Computed values

Calculations on the (201) surface of La3GaO6 (No. 36) with r2SCAN yield a surface energy per unit area of 1.10 J m⁻². Calculations on the (11-20) surface of MnAl3 (No. 187) with r2SCAN yield a surface energy per unit area of 1.38 J m⁻². Calculations on the (211) surface of Ho4PdGa12 (No. 229) with r2SCAN yield a surface energy per unit area of 1.25 J m⁻². With r2SCAN, we obtain for the (001) surface of beta-K2SO4-type potassium selenate a surface energy per unit area of 0.27 J m⁻². Calculations on the (111) surface of Lu4Zr3O12 (No. 2) with r2SCAN yield a surface energy per unit area of 1.01 J m⁻². Calculations on the (111) surface of CaCo2GeN (Cmcm) with r2SCAN yield a surface energy per unit area of 1.56 J m⁻². With r2SCAN, we obtain for the (100) surface of Gd2CdSe4 (No. 227) a surface energy per unit area of 0.55 J m⁻². With r2SCAN, we obtain for the (211) surface of MgNi4As2 (No. 136) (no spin) a surface energy per unit area of 1.20 J m⁻². With r2SCAN, we obtain for the (01-15) surface of Fe2Co2Al (No. 166) a surface energy per unit area of 2.40 J m⁻². Calculations on the (101) surface of AgAu7Al2 (No. 139) with r2SCAN yield a surface energy per unit area of 0.94 J m⁻². With r2SCAN, we obtain for the (211) surface of brownmillerite Sr2In2O5 (No. 46) a surface energy per unit area of 1.21 J m⁻². With r2SCAN, we obtain for the (110) surface of La3CoCu (P-1) (no spin) a surface energy per unit area of 0.76 J m⁻².